Simulation summary

hexagonal Cu3Si [P6_3/mmc, no. 194] (partner: Zn(0001), face: (0 0 1)) was studied in a learned potential, on a structure that it relaxed and DFT didn't, where its MLIP work of adhesion Wad with Zn(0001) (MLIP-relaxed structure, no DFT relaxation) equals 1.88 J/m², its wetting ratio Wad/2γ with Zn(0001) (ML potential at its own optimized geometry, not DFT-optimized) equals 1.56 and its γ_int with Zn(0001) (MLIP energy and relaxation, not DFT-relaxed) equals 0.18 J/m².